compound	symmetry	system	method	remark	result
unimolecular decomposition of SeI2(g) to SeI(g) and I(g)	-	-	B2GP-PLYP-D3(BJ)//ωB97X-D3(BJ)	not checked against measurements	bond dissociation energy at 0 K 1.51 eV
HfO2, polar orthorhombic phase (Pca21)	-	(111) layer strained biaxially by -3%, no domain walls, long axis as 1 and polarization direction as 3, fluorite taken as the nonpolar reference	PBEsol	not checked against measurements	elastic stiffness C44 95 GPa; elastic stiffness C55 104 GPa; elastic stiffness C66 147 GPa
gaseous SiMe2(vinyl)	-	name: dimethyl(vinyl)silicon	ωB97M-V without VV10//ωB97X-D3(BJ)	-	permanent dipole moment (PDM) 0.62 D
the aqueous cleavage of the Si-N bond of Si(NH2)3-NHSiH3 (a cluster model of silicon nitride) by water (helped by H2SO4)	-	3 further explicit waters, etchant at 1 mol/L, its parts already together, associative path	PBE0-D3(BJ)/SMD//B3LYP-D4	this method missed its lab check	relative Gibbs energy of the pre-reactive complex (25 °C, separated reactants as zero) -44.8 kJ/mol; Gibbs free energy of the first transition state (Si-O bond formation) relative to the separated reactants at 25 °C -30.9 kJ/mol; Gibbs free energy of the first intermediate (adduct) relative to the separated reactants at 25 °C -62.0 kJ/mol; Gibbs free energy of the second intermediate (adduct) relative to the separated reactants at 25 °C -93.6 kJ/mol; ΔG(separated reactants → H-transfer TS3) at 25 °C -89.5 kJ/mol; Gibbs energy ΔG at 25 °C of the third intermediate (an adduct) referenced to infinitely separated reactants -108.2 kJ/mol
amorphous 1:3:2 indium-gallium-zinc oxide	-	Zn atom (bonded to 4 O; 2.74 Å from the defect) at interstitial H (charge -1; as a hydroxyl; nearest metals Ga at 2.4 Å, Zn at 2.5 Å, Zn at 2.5 Å, Zn at 2.7 Å and Ga at 2.7 Å)	r2SCAN	not checked against measurements; a learned potential made the glass; metals trap two of the electrons, and in HSE06 such forms are almost never as stable as charge +1; includes a lasting rearrangement of the glass; without the cell's charged background, about 0.2 eV higher per unit of positive charge; with the core hole its sign may differ	initial-state Zn 1s binding energy relative to the average for zinc in the defect-free film 0.38 eV; initial-state Zn 1s core-level shift (CLS) from the same atom's binding energy in the pristine structure -0.13 eV
ZrO2 (Pca2₁) doped with Ce at 6.25% of the cation sublattice	-	(111) thin film, in-plane biaxial strain -1%, one Zr30Ce2O64 quasirandom supercell, homogeneous ferroelectric switching along the Pbcm path in which O²⁻ penetrates the cation planes	r2SCAN	not checked against measurements	switching barrier E_b 137.7 meV per formula unit; E_reversed − E_initial (dopants fixed in place) 2.6 meV per formula unit; P_s along c (ΔP/2) 68.4 μC cm⁻²
clean Cu(111)	-	ordered monolayer of the thiol C6H6S (R-SH → RS* + ½ H2, R = phenyl), surface density 5.21 molecules per nm², 2 in each cell	r2SCAN+rVV10 on rev-vdW-DF2 geometries	this kind of calculation missed its lab check; without the metal adatoms that real thiolates bind; such changes were mostly too negative	coating-induced work function change -1.65 eV
bare m-ZrO2(-111)	-	reaction MoO2Cl2 → MoO2Cl* + Cl* (dissociative adsorption), 1.33 nm² slab cell	r2SCAN+rVV10	-	Mo-O internuclear distance across the new bond in the optimized product structure 2.31 Å; Cl-Zr internuclear distance across the new bond in the optimized product structure 2.46 Å
amorphous 1:1:2 indium-gallium-zinc oxide	-	Zn atom (neighbours O at 1.86, 1.90 and 1.96 Å; nearest metal Zn at 2.72 Å; 2.11 Å from the defect) at an O vacancy (charge +2; the missing O was bonded to 2 In and 2 Zn; nearest metals Zn at 2.1 Å, In at 2.1 Å, In at 2.5 Å, Zn at 2.7 Å and Zn at 3.3 Å)	r2SCAN ΔSCF	not checked against measurements; a learned potential made the glass; without the cell's charged background, about 0.2 eV higher per unit of positive charge	Zn 2p core-level binding energy shift relative to the Zn average in the defect-free film 0.95 eV
H-terminated Ge(100)-(2×1) (one H per dimer atom)	-	etch step (*Ge)2(*GeH)GeF + HCl(g) → (*Ge)(*GeH)GeClF + *GeH (HCl breaking the Ge-Ge back bond), periodic slab with a lateral area of 1.28 nm²	RPBE//r2SCAN+rVV10	r2SCAN+rVV10 missed its lab check on barriers	intrinsic activation barrier (referenced to the adsorbed reactants) 1.69 eV; transition-state energy relative to the separated reactants 1.73 eV; energy barrier for the reverse reaction 1.37 eV; overall activation energy (maximum energy increase from any state to any subsequent state) 1.73 eV
SiH2I2 adsorbed on the clean Rh(111) surface	-	coverage 1.01 per nm², reacted: split into SiH (on Rh), H (on Rh) and 2 × I (on Rh), 1 Si-H and 2 I-Si bonds opened	r2SCAN+rVV10	-	non-local van der Waals contribution to the adsorption energy -0.84 eV
monoclinic IGZO (InGaZnO4)	P2/m, no. 10	W-on-In substitution complexed with a N-on-O substitution, Ga and Zn ordered in rows, charge +2, on the In site with 6 O at 2.17 to 2.23 Å and the O site with 1 Ga at 1.94 Å and 3 In at 2.21 to 2.23 Å, atom: W with 1 N at 1.80 Å and 5 O at 1.95 to 2.35 Å, part of the defect	PBEsol ΔSCF on r2SCAN geometries	such values missed their lab check, which had only other elements; less sure, as charge may have moved towards the hole	W 4f core-level shift with respect to W_Ga in the +3 charge state -1.13 eV